Li2O (P42/mnm), (001) surface, 10.7 Å film; DFT-LDA; electron affinity (EA): 2.1 eV
CaZr2Ir2 (Fmmm); BEEF-vdW; volume per atom: 23 A^3/atom
AsCa2Cs2P (No. 99), Na_{Ca}, 1 in 8; PET-OMat-S+D3(BJ) (machine-learned potential); substitution energy: 1.6 eV
Al4As8GaIn3 (No. 6); r2SCAN meta-GGA; E_form: -0.5 eV atom⁻¹
Ni2SbZr2 (No. 127); AM05; near-Fermi-level density of states (DOS, window half-width ≈ 0.2 eV): 0.502 states/eV per atom
Ag3Cu2Al3 (P3m1), (11-20) surface, 7.1 Å film; DFT (PBEsol); WF: 4.4 eV
CdF6Ni (No. 148), Cd_{Ni}^{×}, 32-atom cell, from the pure elements; HSE06 hybrid DFT (remark: doubtful: it includes the strain energy of another functional's geometry); defect formation enthalpy ΔH_f: 4.0 eV
B3Ru2 (No. 194), P_{B} (6-fold site), 1 in 24; MACE-MPA-0 (machine-learned potential); substitution energy: 0.2 eV
LiH2OCl (Pmma), P substituting for O, 1 in 8; HSE06 hybrid DFT (remark: doubtful: it includes the strain energy of another functional's geometry); substitution energy: 5.6 eV
AlKSe2 (No. 15); DFT (PBEsol); volume per atom: 29 A^3/atom
Au2GdSi2 (No. 129), Si_{Au}^{×} (4-fold site), 30-atom cell, from the pure elements; r2SCAN meta-GGA (remark: doubtful: it includes the strain energy of another functional's geometry); defect formation enthalpy ΔH_f: 1.3 eV
CaLaPTe (R3m); SevenNet-0 (machine-learned potential); Hill shear modulus: 25.09 GPa; Young's modulus (Voigt–Reuss–Hill average): 64.81 GPa; C11: 84.22 GPa; C12: 34.16 GPa; C13: 37.94 GPa; C33: 78.13 GPa
sodium cyanide phase III, P_{N}, 1 in 16; DFT (PBEsol) (remark: doubtful: the cell isn't fully relaxed); substitution energy: 3.1 eV
GeHf2O8Ti (No. 10), Va_{O}^{×} (next to 2 Ge and 1 Hf), 24-atom cell; v2-sregTM; calculated widest DOS gap near the Fermi level E_F: 1.071 eV; calculated energy separation between the highest filled and lowest empty states: 0.672 eV
Au2CoLa5 (No. 55), (010) face, 6.2 Å film; r2SCAN meta-GGA; near-Fermi-level density of states (DOS, window half-width ≈ 0.2 eV): 1.098 states/eV per atom
HgSSe3Zn3 (No. 8), (010) face, 10.0 Å film; Stillinger-Weber (force field); surface energy per unit area: 0.9 J m⁻²
BaNPt (No. 131), Pb_{Pt}, 1 in 8; PET-OMAD-S (machine-learned potential); substitution energy: 2.9 eV
zinc polonide (ZnPo) (No. 216), (110) face, 11.1 Å film; r²SCAN+D3(BJ)-ATM+SOC; electron affinity (EA): 3.7 eV
Ag2GeMnS4 (No. 82); HSE06 hybrid DFT; calculated widest DOS gap near the Fermi level E_F: 2.320 eV; calculated energy separation between the highest filled and lowest empty states: 2.320 eV; highest spin magnetic moment among all atomic sites: 4.416 μB
Au5Sc (No. 189), Ga_{Au} (next to 10 Au and 2 Sc), 1 in 30; HSE06 hybrid DFT (remark: doubtful: it includes the strain energy of another functional's geometry); substitution energy: -0.4 eV
Be6NiZn (R-3m); r²SCAN+rVV10; E_form: -0.1 eV atom⁻¹
HfN2Zr3 (No. 38), (010) face, 15.2 Å film; HSEsol; calculated bandgap energy: 0.0 eV
Fr2H2Pt (No. 139), (100) face, 8.8 Å film; r²SCAN+SOC; calculated E_g (direct): 0.710 eV
LaLuSc2Se6 (No. 156), Va_{Sc}^{×} (site 2 of 2), 30-atom cell; DFT (PBEsol); mean outward relaxation of the nearest neighbours around the defect: 0.021 Å; maximum host-atom displacement Δr_max: 0.208 Å
AsGa2P (No. 11); DFT (PBEsol); volume per atom: 22 A^3/atom
Cu3RhZr4 (No. 166), Va_{Cu}^{×} (next to 6 Cu and 8 Zr), 32-atom cell, from the pure elements; DFT (PBEsol); defect formation enthalpy ΔH_f: 1.2 eV
YIn2SnSe4 (P2/m), neutral Se-on-Sn antisite, 32-atom cell; WC (remark: doubtful: the cell's symmetry or starting geometry may have kept it from a lower structure); near-Fermi-level density of states (DOS, window half-width ≈ 0.4 eV): 0.260 states/eV per atom
CuNi8 (No. 139), Cu_{Ni}^{×} (next to 1 Cu and 11 Ni), 27-atom cell; r²SCAN+rVV10; near-Fermi-level density of states (DOS, window half-width ≈ 0.4 eV): 1.127 states/eV per atom; spin polarization ratio near the Fermi energy: -73.36 %; total spin moment m_s of the cell: 16.42 μB; highest spin magnetic moment among all atomic sites: 0.771 μB
As2NbSi2Zr (No. 99), Hf_{Zr}, 1 in 4; DFT (PBEsol); near-Fermi-level density of states (DOS, window half-width ≈ 0.4 eV): 0.272 states/eV per atom
LiRhSe2 (No. 164); N12 (remark: doubtful); low-frequency dielectric constant: 25
M-YTaO4 (C2/c), Cr substituting for Y, 1 in 4; MS0; total spin moment m_s of the cell: 3 μB; highest spin magnetic moment among all atomic sites: 2.818 μB
AuInO4Ra2 (No. 123), Mg_{Au}, 1 in 4; DFT (PBEsol) (remark: doubtful: the moment doesn't fit the electron count, so bands are partly filled on this k-mesh); total spin moment m_s of the cell: 0.856 μB; highest spin magnetic moment among all atomic sites: 0.044 μB